Simulation summary

Compound & Symmetry & Theory & Result \\
\hline
LaCuBN & P4/nmm, No. 129 & DFT (r2SCAN) & (ρλ)_max (worst transport axis) 17.2 ×10⁻¹⁶ Ω m² \\
Gd3Zn11 & Immm, No. 71 & DFT (r2SCAN) & (ρλ)_max (worst transport axis) 21.2 ×10⁻¹⁶ Ω m²; spin polarization P of the electric current 5 % \\
Mg2Rh5B2Sb & P4/mbm & DFT (r2SCAN) & (ρλ)_max (worst transport axis) 34.1 ×10⁻¹⁶ Ω m² \\
Y4AsTe2Se & P2/m & r²SCAN+rVV10 & (ρλ)_max (worst transport axis) 39.6 ×10⁻¹⁶ Ω m² \\
La4PtAu & P2_1/m, No. 11 & DFT (r2SCAN) & (ρλ)_max (worst transport axis) 31.6 ×10⁻¹⁶ Ω m² \\
Pr3Ni & Pnma, No. 62 & DFT (r2SCAN) & (ρλ)_max (worst transport axis) 36.5 ×10⁻¹⁶ Ω m²; spin polarization P of the electric current -1 % \\
SrPdCu2Ga & Imm2, No. 44 & DFT (r2SCAN) & (ρλ)_max (worst transport axis) 20.3 ×10⁻¹⁶ Ω m² \\
Pd3CuAl2 & P4/mmm, No. 123 & DFT (r2SCAN) & (ρλ)_max (worst transport axis) 9.80 ×10⁻¹⁶ Ω m² \\